Computed values

* a-InGaZnO4, O atom (bonded to 2 In, 1 Ga and 1 Zn; 3.55 Å from the defect) at an O vacancy holding one H (charge -1; as H on metal; the missing O was bonded to 3 In and 1 Ga; nearest metals In at 2.1 Å, In at 2.3 Å, Ga at 2.4 Å, In at 2.6 Å and Ga at 3.7 Å): HSE06 on r²SCAN geometries (remark: such values missed their lab check; a learned potential made the glass; metals trap two of the electrons, and in HSE06 such forms are almost never as stable as charge +1; the sign means little, as η is near 1) quadrupole coupling C_Q of ¹⁷O -3.99 MHz